Calculated properties

YMg3Ru (No. 62)
functional: DFT (r2SCAN)
density: 3.96 g/cm³
energy relative to competing phases: 46 meV/atom
cohesive energy (E_coh): 3.24 eV/atom
Fermi-level density of states: 0.58 per eV per atom

PdTlAs (C2/m)
functional: DFT (r2SCAN)
density: 8.95 g/cm³
cohesive energy (E_coh): 3.26 eV/atom
Fermi-level density of states: 0.34 per eV per atom

Y4N3 (R-3m)
functional: r²SCAN+rVV10
density: 5.48 g/cm³
energy relative to competing phases: 20 meV/atom
cohesive energy (E_coh): 6.26 eV/atom
Fermi-level density of states: 0.22 per eV per atom

AgAu4Sn (No. 5)
functional: DFT (r2SCAN)
density: 15.29 g/cm³
energy relative to competing phases: 46 meV/atom
cohesive energy (E_coh): 3.34 eV/atom
Fermi-level density of states: 0.28 per eV per atom

SrLaMgTaO6 (No. 4)
functional: DFT (r2SCAN)
density: 6.90 g/cm³
energy relative to competing phases: -16 meV/atom
cohesive energy (E_coh): 6.65 eV/atom

La4Mg3O9 (No. 9)
functional: DFT (r2SCAN)
density: 5.60 g/cm³
energy relative to competing phases: 204 meV/atom
cohesive energy (E_coh): 6.11 eV/atom

Ag3InI6 (No. 5)
functional: r²SCAN+rVV10
density: 5.32 g/cm³
energy relative to competing phases: 20 meV/atom
cohesive energy (E_coh): 2.45 eV/atom

Sr5FeMo4O15 (C2/m)
functional: DFT (r2SCAN)
density: 5.94 g/cm³
energy relative to competing phases: 8 meV/atom
cohesive energy (E_coh): 5.77 eV/atom
Fermi-level density of states: 0.15 per eV per atom

layered perovskite Li2SrTa2O7 (No. 63)
functional: DFT (r2SCAN)
density: 6.78 g/cm³
energy relative to competing phases: -4 meV/atom
cohesive energy (E_coh): 6.42 eV/atom

Mn3Co (No. 71)
functional: DFT (r2SCAN)
density: 7.18 g/cm³
energy relative to competing phases: 46 meV/atom
cohesive energy (E_coh): 3.73 eV/atom
Fermi-level density of states: 0.49 per eV per atom

Fe2VSe3 (No. 11)
functional: r²SCAN+rVV10
density: 5.47 g/cm³
energy relative to competing phases: 43 meV/atom
cohesive energy (E_coh): 4.38 eV/atom

tilasite (CaMg(AsO4)F)
functional: r²SCAN+rVV10
density: 3.85 g/cm³
energy relative to competing phases: -34 meV/atom
cohesive energy (E_coh): 5.20 eV/atom
experiment: density 3.77 g/cm³ (tilasite, measured specific gravity)

Ba2GaSnN (No. 11)
functional: DFT (r2SCAN)
density: 5.36 g/cm³
energy relative to competing phases: -17 meV/atom
cohesive energy (E_coh): 3.76 eV/atom

La3PbO (No. 221)
functional: r²SCAN+rVV10
density: 8.22 g/cm³
energy relative to competing phases: -1 meV/atom
cohesive energy (E_coh): 5.37 eV/atom
Fermi-level density of states: 0.90 per eV per atom

CdZn15Ge16P32 (No. 82)
functional: DFT (r2SCAN)
density: 4.20 g/cm³
energy relative to competing phases: 2 meV/atom
cohesive energy (E_coh): 3.30 eV/atom

CoPt3Si4 (No. 11), spin polarisation off
functional: DFT (r2SCAN)
density: 11.11 g/cm³
cohesive energy (E_coh): 5.69 eV/atom
Fermi-level density of states: 0.259 per eV per atom

Cs8CaMg3(SeO4)8·24H2O (P-1)
functional: DFT (r2SCAN)
density: 2.93 g/cm³
energy relative to competing phases: 0 meV/atom
cohesive energy (E_coh): 3.74 eV/atom

TmPt2B (No. 180)
functional: DFT (r2SCAN)
density: 14.91 g/cm³
energy relative to competing phases: -68 meV/atom
Fermi-level density of states: 0.19 per eV per atom

CaHg2ZnTe4 (No. 82)
functional: r²SCAN+rVV10
density: 6.03 g/cm³
energy relative to competing phases: 127 meV/atom
cohesive energy (E_coh): 2.49 eV/atom

D019 Fe3Ga (No. 194)
functional: DFT-PBEsol
density: 8.53 g/cm³
energy relative to competing phases: -15 meV/atom
Fermi-level density of states: 0.73 per eV per atom

Mn2Ni2GeSi (Pmc21)
functional: DFT (r2SCAN)
density: 7.23 g/cm³
energy relative to competing phases: 10 meV/atom
cohesive energy (E_coh): 4.47 eV/atom
Fermi-level density of states: 0.33 per eV per atom

HfGeS3 (No. 62)
functional: r²SCAN+rVV10
density: 5.02 g/cm³
energy relative to competing phases: 5 meV/atom
cohesive energy (E_coh): 5.19 eV/atom

Sc4Bi2O (No. 139)
functional: DFT (r2SCAN)
density: 6.90 g/cm³
energy relative to competing phases: 104 meV/atom
cohesive energy (E_coh): 4.72 eV/atom
Fermi-level density of states: 0.52 per eV per atom

Y8Rh5C12 (No. 12)
functional: DFT (r2SCAN)
density: 6.22 g/cm³
energy relative to competing phases: -3 meV/atom
cohesive energy (E_coh): 6.57 eV/atom
Fermi-level density of states: 0.20 per eV per atom